Calculated properties

When Lu$_{3}$TlC in #221 is calculated with r2SCAN meta-GGA, the density of states within about 0.2 eV of the Fermi energy is 0.082 states/eV per atom.